Q: What does r2SCAN on HSE06 geometries give for B substituting for Mg paired with Na substituting for Mg in MgO (magnesium oxide) (Fm-3m) (charge -1, spin 1/2, about Cs symmetry, nucleus: B with 3 O at 1.52 to 1.57 Å, 2 Mg at 2.53 Å and 1 Na at 2.56 Å, part of the defect and with the most spin) (remark: in a test radical the isotropic part was over 25% off the all-electron value)?
A: The a_iso(¹¹B) is 673 MHz and the b(¹¹B) (A∥ = a + 2b) is 37.4 MHz.

Task: estimate the HSE06 result for B substituting for Si paired with Cl substituting for C in 4H-silicon carbide (4H polytype, charge +1, spin 1/2, on the hexagonal site of C and the quasi-cubic site of Si, about C1 symmetry, nucleus: B with 3 C at 1.64 to 1.65 Å, part of the defect, 3.96 Å from the atom with the most spin) (remark: in a test radical the isotropic part was over 25% off the all-electron value).
Answer: a_iso(¹¹B) 2.48 MHz and b(¹¹B) (A∥ = a + 2b) 1.43 MHz

Q: What does HSE06 give for B substituting for Si paired with S substituting for O in alpha-quartz silica (charge +2, spin 1/2, about C1 symmetry, nucleus: B with 3 O at 1.32 to 1.52 Å, part of the defect, 3.53 Å from the atom with the most spin) (remark: in a test radical the isotropic part was over 25% off the all-electron value)?
A: The a_iso(¹¹B) is -0.62 MHz and the b(¹¹B) (A∥ = a + 2b) is 0.60 MHz.

Task: estimate the DD-PBE0 on HSE06 geometries result for a B-on-N antisite in BN (boron nitride) (F-43m) (charge -1, spin 1/2, about C3v symmetry, nucleus: B with 4 N at 1.56 to 1.57 Å, 4.02 Å from the atom with the most spin, mean of 3 alike).
Answer: a_iso(¹¹B) 9.69 MHz, b(¹¹B) (A∥ = a + 2b) 1.59 MHz, e²qQ/h for ¹¹B -0.08 MHz and ∫(ρ↑ − ρ↓) dV over the atom's Voronoi cell 0.011 electrons

Task: estimate the HSE06 result for B at a substitutional site paired with O at a substitutional site in cubic diamond (carbon) (charge -2, spin 1/2, about C1 symmetry, nucleus: B with 1 O at 1.44 Å and 3 C at 1.57 to 1.61 Å, part of the defect, 2.77 Å from the atom with the most spin) (remark: in a test radical the isotropic part was over 25% off the all-electron value).
Answer: a_iso(¹¹B) -2.25 MHz and b(¹¹B) (A∥ = a + 2b) 1.19 MHz

Task: estimate the PBEsol on HSE06 geometries result for B substituting for Al paired with C substituting for N in w-aluminum nitride (charge 0, spin 1/2, about C1 symmetry, nucleus: B with 1 C at 1.65 Å and 3 N at 1.66 to 1.69 Å, part of the defect, 1.65 Å from the atom with the most spin).
Answer: a_iso(¹¹B) -15.6 MHz, b(¹¹B) (A∥ = a + 2b) 1.24 MHz, e²qQ/h for ¹¹B -1.12 MHz and ∫(ρ↑ − ρ↓) dV over the atom's Voronoi cell -0.004 electrons

Q: What does HSE06 give for B substituting for Si paired with Mg substituting for Si in beta-silicon nitride (P6_3/m) (charge -2, spin 1/2, about Cs symmetry, nucleus: B with 4 N at 1.56 to 1.63 Å, part of the defect, 1.56 Å from the atom with the most spin) (remark: in a test radical the isotropic part was over 25% off the all-electron value)?
A: The a_iso(¹¹B) is -21.5 MHz and the b(¹¹B) (A∥ = a + 2b) is 2.57 MHz.

Q: What does r2SCAN on HSE06 geometries give for B substituting for Ga paired with Mg substituting for Ga in wurtzite gallium nitride (P6_3mc) (charge 0, spin 1/2, about C1 symmetry, nucleus: B with 3 N at 1.48 to 1.55 Å, part of the defect, 2.79 Å from the atom with the most spin) (remark: in a test radical the isotropic part was over 25% off the all-electron value)?
A: The a_iso(¹¹B) is -0.95 MHz and the b(¹¹B) (A∥ = a + 2b) is 0.48 MHz.